First-principles data

Task: estimate the PBEsol result for ScBiO3 (Cc, no. 9) (at 5 GPa).
Answer: first-shell Sc bond distance (max.) 2.108 Å and volumetric strain -4.578 %

Task: estimate the r²SCAN result for Sc2Cu6Ge (C2/m) (at 6 GPa).
Answer: first-shell Sc bond distance (max.) 3.355 Å and volumetric strain -4.328 %

Q: What does PBEsol give for Sc6CoNi (Pmmm, no. 47) (-1.2% uniaxial strain along [010])?
A: The first-shell Sc bond distance (max.) is 3.312 Å and the mean strain normal to the load axis is 0.456 %.

Q: What does r²SCAN give for Sc2IrAgAl4 (Amm2, no. 38) (-1% biaxial strain in the (010) plane)?
A: The first-shell Sc bond distance (max.) is 3.275 Å and the strain perpendicular to the (010) plane is 0.804 %.